DFT results

5-layer stack of MoS2 in AbA BcB CaC AbA BaB stacking, site order: bottom to top, uppercase = anion; LDA (remark: not checked against measurements); site-averaged electrostatic potential difference φ_2 − φ_1 (layers indexed bottom to top): -68.4 mV; site-averaged electrostatic potential difference φ_3 − φ_2 (layers indexed bottom to top): -83.0 mV; site-averaged electrostatic potential difference φ_4 − φ_3 (layers indexed bottom to top): -83.3 mV; site-averaged electrostatic potential difference φ_5 − φ_4 (layers indexed bottom to top): -15.4 mV
a 5-layer stack of WS2 in AbA BcB CaC AbA BcB stacking, sites lettered from the bottom, anions in capitals; rev-vdW-DF2 with spin-orbit coupling (remark: not checked against measurements); site-averaged electrostatic potential difference φ_2 − φ_1 (layers indexed bottom to top): -51.7 mV; site-averaged electrostatic potential difference φ_3 − φ_2 (layers indexed bottom to top): -60.7 mV; site-averaged electrostatic potential difference φ_4 − φ_3 (layers indexed bottom to top): -60.9 mV; site-averaged electrostatic potential difference φ_5 − φ_4 (layers indexed bottom to top): -68.5 mV
stack of α-In2Se3-type In2S3 (fourfold side down), α-In2Se3-type In2S3 (fourfold side down) and α-In2Se3-type In2S3 (fourfold side up) (bottom to top) in AbBcA BcCaB CbAaC stacking, site order: bottom to top, uppercase = anion; HSE06 on r2SCAN+rVV10 geometries (remark: not checked against measurements); site-averaged electrostatic potential difference φ_2 − φ_1 (layers indexed bottom to top): -1665.9 mV; site-averaged electrostatic potential difference φ_3 − φ_2 (layers indexed bottom to top): -26.6 mV
3-layer stack of BN in Ab Bc Ab stacking, site order: bottom to top, uppercase = anion; r2SCAN+rVV10 (remark: not checked against measurements); site-averaged electrostatic potential difference φ_2 − φ_1 (layers indexed bottom to top): 136.0 mV; number of electrons transferred per unit area from layer 1 to layer 2 above it: -3.26 ×10¹² cm⁻²; site-averaged electrostatic potential difference φ_3 − φ_2 (layers indexed bottom to top): -136.0 mV; number of electrons transferred per unit area from layer 2 to layer 3 above it: 3.26 ×10¹² cm⁻²
5-layer stack of GaS in AbbA CaaC AbbA CaaC AbbA stacking, site order: bottom to top, uppercase = anion; optB86b-vdW (remark: not checked against measurements); site-averaged electrostatic potential difference φ_2 − φ_1 (layers indexed bottom to top): 21.6 mV; site-averaged electrostatic potential difference φ_3 − φ_2 (layers indexed bottom to top): -15.2 mV; site-averaged electrostatic potential difference φ_4 − φ_3 (layers indexed bottom to top): 15.2 mV; site-averaged electrostatic potential difference φ_5 − φ_4 (layers indexed bottom to top): -21.6 mV
5-layer stack of H-MoTe2 in AbA CaC AbA CaC AbA stacking, site order: bottom to top, uppercase = anion; optB86b-vdW (remark: not checked against measurements); site-averaged electrostatic potential difference φ_2 − φ_1 (layers indexed bottom to top): 60.5 mV; site-averaged electrostatic potential difference φ_3 − φ_2 (layers indexed bottom to top): -49.7 mV; site-averaged electrostatic potential difference φ_4 − φ_3 (layers indexed bottom to top): 49.7 mV; site-averaged electrostatic potential difference φ_5 − φ_4 (layers indexed bottom to top): -60.5 mV
AbA BcB AbA BcB polytype of 4-layer MoSe2, site order: bottom to top, uppercase = anion; optB86b-vdW (remark: not checked against measurements); site-averaged electrostatic potential difference φ_2 − φ_1 (layers indexed bottom to top): -39.5 mV; site-averaged electrostatic potential difference φ_3 − φ_2 (layers indexed bottom to top): 47.5 mV; site-averaged electrostatic potential difference φ_4 − φ_3 (layers indexed bottom to top): -58.0 mV
5-layer stack of WSe2 in AbA BcB AbA BcB CaC stacking, site order: bottom to top, uppercase = anion; LDA (remark: not checked against measurements); site-averaged electrostatic potential difference φ_2 − φ_1 (layers indexed bottom to top): -49.6 mV; site-averaged electrostatic potential difference φ_3 − φ_2 (layers indexed bottom to top): 60.7 mV; site-averaged electrostatic potential difference φ_4 − φ_3 (layers indexed bottom to top): -63.6 mV; site-averaged electrostatic potential difference φ_5 − φ_4 (layers indexed bottom to top): -78.0 mV
a 4-layer stack of InSe in AbbA CaaC AbbA BaaB stacking, sites lettered from the bottom, anions in capitals; rev-vdW-DF2 (remark: not checked against measurements); site-averaged electrostatic potential difference φ_2 − φ_1 (layers indexed bottom to top): 31.5 mV; site-averaged electrostatic potential difference φ_3 − φ_2 (layers indexed bottom to top): -13.1 mV; site-averaged electrostatic potential difference φ_4 − φ_3 (layers indexed bottom to top): -20.8 mV